First-principles data

* CsNi2Te2 (I4/mmm): r2SCAN meta-GGA density 6.20 g/cm³, energy above competing phases 50 meV/atom, cohesive energy 3.37 eV/atom, states at Fermi level 0.74 per eV per atom
* Li13Pd3 (C2/m, no. 12): r2SCAN meta-GGA density 2.72 g/cm³, energy above competing phases 11 meV/atom, cohesive energy 2.25 eV/atom, states at Fermi level 0.28 per eV per atom
* Mn2TcO4 (Imm2, no. 44): r2SCAN+U density 5.57 g/cm³
* CaYNi4 (F-43m, no. 216): r2SCAN meta-GGA density 6.71 g/cm³, energy above competing phases 26 meV/atom, cohesive energy 4.38 eV/atom, states at Fermi level 0.96 per eV per atom